First-principles data

According to HSE06, cubic Zn4MoZr (F-43m) (remark: without LO-TO splitting) has a highest zone-center phonon of 321 cm-1.
At the PET-OMat-S (machine-learned potential) level, tetragonal AlInSc2N4 (P4mm) (remark: without LO-TO splitting) shows a highest zone-center phonon of 725 cm-1.
According to PBEsol, triclinic Pt3Se6S2 (P1) has a volume of 19.2 Å³/atom.
According to LDA, rhombohedral Rh (R-3m) (remark: without LO-TO splitting) has a highest zone-center phonon of 244 cm-1.
According to rMS-RPBEl, trigonal AlB2Sb3 (P3m1) has a calculated band gap of 0.00 eV.
At the r2SCAN level, monoclinic AlYGe (P2_1/m) shows a calculated band gap of 0.00 eV.
At the r²SCANh+SOC level, rhombohedral Al3Ga4InP8 (R3m) shows a calculated band gap of 1.79 eV.
At the PBEsol level, CaYZn2Ga4 (Amm2) shows a formation energy of -0.45 eV/atom.